Computed values

DFT-HSE06 gives monoclinic Cd4 S2 Se3 Zn1 (space group C2, No. 5) an energy of mixing from Cd4ZnS5 and Cd4ZnSe5 in the I-4 structure of 3.785 meV/atom.